luzonite-type AlAs4Ga3, (001) plane strained biaxially by +2.4% by GFN1-xTB (tight binding) => energy relative to the unstrained cell 6.082 meV/atom, mean in-plane stress, positive in tension 1.695 GPa
Co6Ga2Mn3Si (#139), ε_biax = +1% in the (001) plane, all other strains zero by DFT-PBEsol (remark: doubtful) => energy relative to the unstrained cell 3.253 meV/atom
HgMgS3Zn (#156), (0001) plane strained biaxially by -1.6% by DFT-PBEsol => energy relative to the unstrained cell 3.897 meV/atom, mean in-plane stress, positive in tension -1.683 GPa
Bi2ClLuO4 (#123), (001) plane strained biaxially by -0.5% by PBEsol+D3 => energy relative to the unstrained cell 0.723 meV/atom, mean in-plane stress, positive in tension -1.326 GPa
S3Se5W4 (#156), +0.75% [0001] uniaxial strain by MACE-MPA-0+D3(BJ) (machine-learned potential) => energy relative to the unstrained cell 0.264 meV/atom, uniaxial stress, positive in tension 0.564 GPa
double perovskite AgCs2F6In (#225), -3% [001] uniaxial strain by MACE-MPA-0 (machine-learned potential) => energy relative to the unstrained cell 1.330 meV/atom, uniaxial stress, positive in tension -0.812 GPa
As2In4PSb (#8), (001) plane strained biaxially by -1.5% by DFT-PBEsol => energy relative to the unstrained cell 4.109 meV/atom, mean in-plane stress, positive in tension -1.374 GPa
Ge5Si (#156), ε_biax = +2% in the (0001) plane, all other strains zero by Tersoff (force field) => energy relative to the unstrained cell 10.71 meV/atom, mean in-plane stress, positive in tension 3.706 GPa